{"compound": "amorphous InGaZnO4 (cooled at 270 K/ps)", "system": "Ga atom (bonded to 4 O; 3.87 Å from the defect) at an O vacancy holding one H (charge -1; as H on metal; the missing O was bonded to 1 In, 1 Ga and 2 Zn; nearest metals Ga at 1.9 Å, In at 2.2 Å, Zn at 2.2 Å, Zn at 2.7 Å and Zn at 3.6 Å)", "method": "HSE06 on r2SCAN geometries", "remark": "such values missed their lab check; a learned potential made the glass; it may ionize in a larger cell; metals trap two of the electrons, and in HSE06 such forms are almost never as stable as charge +1", "⁷¹Ga NMR quadrupolar coupling parameter C_Q [MHz]": 20.9}
{"compound": "a-InGaZnO (In:Ga:Zn = 1:1:2)", "system": "Ga atom (bonded to 4 O at 1.81 to 1.93 Å), pristine, quenched model 3", "method": "HSE06 on r2SCAN geometries", "remark": "such values missed their lab check; a learned potential made the glass", "⁷¹Ga NMR quadrupolar coupling parameter C_Q [MHz]": 20.6}